First-principles data

Compound	Symmetry	Case	Functional	Enthalpy relative to the fcc phase [meV per atom]
hexagonal Xe	P6₃/mmc	at p = 4 GPa	rVV10	-0.27